Calculated properties

With transition-state theory on HSE06-D3(BJ)//r2SCAN+rVV10 with a CCSD(T) cluster correction, we obtain for the etch step (*Ge)2(*GeH)Si(OH) + HF(g) + HF(g) → (*Ge)2(*GeH)SiF + HF(g) + H2O(g) (HF replacing OH, with a second HF as the proton's relay) on slab of Si0.5Ge0.5(100) with OH and H bonded to the Si and Ge atoms of each dimer, respectively, on alternating sides of the row (1.22 nm² slab cell, reaction at the Si with starting bonds of 1.66 Å to O and 2.39, 2.39 and 2.46 Å to Ge, of which the 1.66 Å one is cleaved) (remark: r2SCAN+rVV10 missed its lab check on barriers; one random arrangement of the alloy) a log10 of the rate constant in s⁻¹ for reaction from the adsorbed state at 25 °C of -8.4, a log10 of the rate constant in s⁻¹ for reaction from the adsorbed state at 250 °C of 0.4 and a log10 of the rate constant in s⁻¹ for reaction from the adsorbed state at 600 °C of 5.0. Calculations on the reaction N-InMe2* + N2H4 → N-InMe(NHNH2)* + CH4 (co-reactant's ligand exchange; following N-H* + InMe3 → N-InMe2* + CH4; the grafted In is bonded to one N and two NH2 of the surface) on β-Si3N4(0001) with 6.0 NH2 and 6.0 NH per nm² (1.50 nm² cell) with transition-state theory on RPBE//r2SCAN+rVV10 (remark: r2SCAN+rVV10 missed its lab check on barriers; other bonds change too) yield a log10 of the rate constant (s⁻¹) for reaction from the adsorbed state at 100 °C of -12.2, a log10 of the rate constant (s⁻¹) for reaction from the adsorbed state at 200 °C of -7.2, a log10 of the rate constant (s⁻¹) for reaction from the adsorbed state at 300 °C of -3.9 and a log10 of the rate constant (s⁻¹) for reaction from the adsorbed state at 400 °C of -1.6. Calculations on the reaction O-H* + SiH3(NiPr2) → O-SiH3* + HNiPr2 (first ligand exchange) on α-quartz SiO2(10-10) at a vicinal silanol density of 7.6 nm⁻² (1.31 nm² supercell) with transition-state theory on ωB97M-V//r2SCAN+rVV10 with a CCSD(T) cluster correction (remark: r2SCAN+rVV10 missed its lab check on barriers; this method's largest rise lies between other states) yield a log₁₀ of the first-order rate constant for crossing the barrier from an intermediate, in s⁻¹, at 100 °C of 11.5, a log₁₀ of the first-order rate constant for crossing the barrier from an intermediate, in s⁻¹, at 200 °C of 11.8, a log₁₀ of the first-order rate constant for crossing the barrier from an intermediate, in s⁻¹, at 300 °C of 12.0 and a log₁₀ of the first-order rate constant for crossing the barrier from an intermediate, in s⁻¹, at 400 °C of 12.1. With transition-state theory on rev-vdW-DF2//r2SCAN+rVV10, we obtain for the reaction SiH3* → SiH2* + H* (decomposition of an adsorbed fragment; the group's H moves to a surface Si atom that is three or more bonds from its site, and its Si atom bonds to a surface Si atom that is two bonds from its site) at the two atoms of one dimer (Si-SiH3 and Si-H) on otherwise bare Si(001)-(2×1) strained −3.0% in plane (2.22 nm² supercell) (remark: r2SCAN+rVV10 missed its lab check on barriers; a state with two lone dangling bonds may have a lower, spin-polarized form) a lg(k/s⁻¹) at 400 °C of 5.1, a lg(k/s⁻¹) at 600 °C of 6.6, a lg(k/s⁻¹) at 800 °C of 7.6 and a lg(k/s⁻¹) at 1000 °C of 8.2. Calculations on the reaction SnH2* → Sn* + H2(g) (elimination from an adsorbed fragment; the group's H leaves with one of its own H atoms) bridging neighbouring atoms of two dimers in one row (Ge and Ge) on otherwise H-saturated Ge(001)(2×1) (2.56 nm² supercell) with transition-state theory on HSE06-D3(BJ)//r2SCAN+rVV10 with a CCSD(T) cluster correction (remark: not checked against measurements) yield a lg(k/s⁻¹) at 300 °C of -0.9, a lg(k/s⁻¹) at 400 °C of 1.2 and a lg(k/s⁻¹) at 500 °C of 2.8. With transition-state theory on r2SCAN+rVV10, we obtain for the reaction O-TiCl3* + H2O → O-TiCl2(OH)* + HCl (co-reactant's ligand exchange; following O-H* + TiCl4 → O-TiCl3* + HCl; the grafted Ti is bonded to one O and two OH of the surface) on hydroxylated α-Al2O3(0001), with 15.3 bridging OH per nm² (cell area 1.37 nm²) (remark: this method missed its lab check on barriers; the products lie above the transition state) a log10 of the rate constant (s⁻¹) for reaction from the adsorbed state at 300 °C of 4.6 and a log10 of the rate constant (s⁻¹) for reaction from the adsorbed state at 400 °C of 5.7.